Computed values

Compound, Space group, Functional, Result
CsLiPo2Zn, I-4m2, r2SCAN+rVV10 shifted to the HSE06 gap, calculated absorption onset relative to the band gap 0.07 eV; direct optical absorption onset E_onset at 10 μm⁻¹ 2.52 eV; α_dir(589 nm) 4.6 per μm; ideal solar cell efficiency for a 0.5 μm thick absorber with direct absorption only 28.6 %
Al5GaPd6, Immm, r²SCAN, Re ε_r at 633 nm wavelength -6.9; ε″(633 nm) 1.5
Mn4PdTi5, P4/mmm, r²SCAN, V_zz(Pd) -6.95 ×10²¹ V/m²; Pd quadrupolar asymmetry parameter η_Q 0.00; modulus of the palladium nuclear quadrupole coupling e²Qq/h 111 MHz; frequency of the uppermost Pd NQR line 33.3 MHz
F6FeGe, P-1, r2SCAN+U, electron effective mass m_n* (density of states) 0.61 m0; conduction band effective density of states N_c at 300 K 1.2e+19 cm⁻³; splitting between the lowest CB and the next like-spin CB 0.44 eV; hole DOS mass m_dh 29 m0; valence-band effective DOS at 300 K 3.9e+21 cm⁻³; energy separation to the next valence band of the same spin 2.00 eV